First-principles data

Formula; Symmetry; Method; Mean Bader basin volume (Ba) [Å³]; Mean Bader basin volume (Pt) [Å³]; Mean Bader basin volume (Ag) [Å³]; Mean Bader basin volume (In) [Å³]
Ba2Pt4AgIn3; P-4m2; DFT-r2SCAN; 25.8; 27.4; 20.9; 19.7